Simulation summary

| compound | space group | functional | result |
|---|---|---|---|
| orthorhombic CaBr2 | - | r2SCAN+rVV10 | magnetic moment 0.00 μ_B/atom |
| Sn4WO11 | P2_1/c | r²SCAN | incompressibility 163 GPa |